Calculated properties

When FeMoO4Cl (P4/nmm) is calculated with r²SCAN+SOC, the orbital moments (spins along c, Fe) is 0.009 μB, the orbital moments (spins along [110], Fe) is 0.019 μB and the orbital moments (spins along [110], Cl) is 0.006 μB. We ran r²SCAN+SOC on tetragonal FeWO4Cl (No. 129) and found that its orbital moments (spins along [110], Fe) is 0.014 μB and its orbital moments (spins along [110], Cl) is 0.005 μB. When monoclinic ScFeGa (No. 12) is calculated with r²SCAN+SOC, the orbital moments (spins along [0.05 0 1], Sc) is -0.006 μB, the orbital moments (spins along [0.05 0 1], Fe) is 0.052 μB, the orbital moments (spins along [0.05 0 1], Ga) is 0.000 μB, the orbital moments (spins along b, Sc) is -0.008 μB, the orbital moments (spins along b, Fe) is 0.052 μB and the orbital moments (spins along b, Ga) is 0.002 μB. When ScTa2Mn9 (R-3m) is calculated with r²SCAN+SOC, the orbital moments (spins along [0.50 1 −0.59], Ta) is -0.013 μB and the orbital moments (spins along [0.50 1 0.05], Ta) is -0.009 μB. We ran r²SCAN+SOC on monoclinic Sc8CoNi2 (No. 12) and found that its orbital moments (spins along b, Co) is 0.044 μB, its orbital moments (spins along b, Ni) is 0.002 μB, its orbital moments (spins along [−0.35 0 1], Co) is 0.041 μB and its orbital moments (spins along [−0.35 0 1], Ni) is 0.000 μB. When orthorhombic MnAu5Zn6 (No. 71) is calculated with r²SCAN+SOC, the orbital moments (spins along b, Mn) is 0.005 μB and the orbital moments (spins along a, Mn) is 0.000 μB. We ran r²SCAN+SOC on cubic MgVRh2 (No. 225) and found that its orbital moments (spins along a, V) is 0.007 μB. When monoclinic MnCo2Ni8 (No. 12) is calculated with r²SCAN+SOC, the orbital moments (spins along b, Mn) is 0.017 μB, the orbital moments (spins along [1 0 0.28], Mn) is 0.016 μB and the orbital moments (spins along [1 0 0.28], Co) is 0.084 μB. We ran r²SCAN+SOC on hexagonal Mo2MnFe3 (No. 194) and found that its orbital moments (spins along c, Mn) is 0.006 μB, its orbital moments (spins along c, Fe) is 0.051 μB and its orbital moments (spins along a, Mn) is 0.005 μB. We ran r²SCAN+SOC on tetragonal BaCoGa (No. 129) and found that its orbital moments (spins along c, Ba) is -0.002 μB and its orbital moments (spins along a, Ba) is -0.004 μB. We ran r²SCAN+SOC on Li3RuO4 (P2/c) and found that its orbital moments (spins along b, Ru) is -0.015 μB and its orbital moments (spins along [1 0 −0.16], Ru) is -0.013 μB. We ran r²SCAN+SOC on tetragonal Ta2Fe (No. 139) and found that its orbital moments (spins along c, Ta) is -0.045 μB and its orbital moments (spins along a, Ta) is -0.038 μB. When cubic Tl2TcCl6 (No. 225) is calculated with r²SCAN+SOC, the orbital moments (spins along c, Tc) is -0.019 μB and the orbital moments (spins along a, Tc) is -0.018 μB. When tetragonal HfFeIr4Zn2 (No. 123) is calculated with r²SCAN+SOC, the orbital moments (spins along c, Ir) is 0.031 μB, the orbital moments (spins along a, Hf) is -0.009 μB, the orbital moments (spins along a, Fe) is 0.105 μB and the orbital moments (spins along a, Ir) is 0.029 μB. When tetragonal MnCu4Au5 (No. 123) is calculated with r²SCAN+SOC, the orbital moments (spins along c, Mn) is 0.002 μB and the orbital moments (spins along a, Mn) is -0.006 μB. We ran r²SCAN+SOC on tetragonal MnAu (No. 123) and found that its orbital moments (spins along c, Mn) is 0.011 μB and its orbital moments (spins along a, Mn) is -0.009 μB. We ran r²SCAN+SOC on tetragonal Fe2Rh9Pd (No. 123) and found that its orbital moments (spins along c, Fe) is 0.059 μB and its orbital moments (spins along a, Fe) is 0.059 μB. We ran r²SCAN+SOC on tetragonal V5Cr4Fe (No. 123) and found that its orbital moments (spins along c, Fe) is 0.040 μB and its orbital moments (spins along a, Fe) is 0.039 μB. When rhombohedral K7SrGd2B15O30 (No. 155) is calculated with r²SCAN+SOC, the orbital moments (spins along c, Gd) is 0.015 μB and the orbital moments (spins along a, Gd) is 0.016 μB. When rhombohedral VNiIr2 (No. 166) is calculated with r²SCAN+SOC, the orbital moments (spins along c, Ni) is 0.020 μB and the orbital moments (spins along a, Ni) is 0.011 μB. When tetragonal Ta2FePd9 (No. 123) is calculated with r²SCAN+SOC, the orbital moments (spins along c, Fe) is 0.048 μB. When tetragonal Co2TiIn (No. 123) is calculated with r²SCAN+SOC, the orbital moments (spins along c, In) is -0.002 μB and the orbital moments (spins along a, In) is 0.002 μB. When rhombohedral MnIr2Ga4 (No. 166) is calculated with r²SCAN+SOC, the orbital moments (spins along c, Mn) is 0.037 μB, the orbital moments (spins along c, Ir) is 0.000 μB, the orbital moments (spins along a, Mn) is 0.036 μB and the orbital moments (spins along a, Ir) is 0.008 μB. When Rh2CrGa (Fm-3m) is calculated with r²SCAN+SOC, the orbital moments (spins along [1 1 −1], Cr) is 0.020 μB and the orbital moments (spins along [1 −1 0], Cr) is 0.025 μB. We ran r²SCAN+SOC on monoclinic Ni5Rh4Ir (No. 12) and found that its orbital moments (spins along [−0.28 0 1], Ir) is 0.013 μB and its orbital moments (spins along b, Ir) is 0.039 μB. We ran r²SCAN+SOC on hexagonal Y2Fe3Rh (No. 194) and found that its orbital moments (spins along c, Fe) is 0.053 μB, its orbital moments (spins along c, Rh) is 0.046 μB, its orbital moments (spins along a, Y) is -0.007 μB, its orbital moments (spins along a, Fe) is 0.058 μB and its orbital moments (spins along a, Rh) is 0.041 μB. We ran r²SCAN+SOC on tetragonal TiCo4Al3 (No. 139) and found that its orbital moments (spins along c, Co) is 0.029 μB and its orbital moments (spins along a, Co) is 0.029 μB. We ran r²SCAN+SOC on Bi2MnF12 (P1) and found that its orbital moments (spins along [−1 1 −0.01], Mn) is -0.020 μB and its orbital moments (spins along [0.96 1 0.43], Mn) is -0.017 μB. We ran r²SCAN+SOC on tetragonal Ta3MoFe2 (No. 123) and found that its orbital moments (spins along c, Mo) is -0.012 μB and its orbital moments (spins along a, Mo) is -0.011 μB. We ran r²SCAN+SOC on orthorhombic WMnAs2 (No. 31) and found that its orbital moments (spins along a, W) is 0.003 μB and its orbital moments (spins along c, W) is 0.005 μB. When trigonal Sr3MnNb2O9 (No. 164) is calculated with r²SCAN+SOC, the orbital moments (spins along a, Mn) is 0.003 μB and the orbital moments (spins along [−0.10 −0.20 1], Mn) is 0.003 μB. We ran r²SCAN+SOC on tetragonal ZrNi2Rh (No. 123) and found that its orbital moments (spins along a, Rh) is 0.013 μB.